DFT results

* TaOsZnAl (space group F-43m, #216): hybrid DFT (HSE06) theoretical minimum vertical gap between the valence and conduction bands 0.89 eV, crystallographic density Dx 12.93 g/cm3, ΔE vs. competing phases 131 meV per atom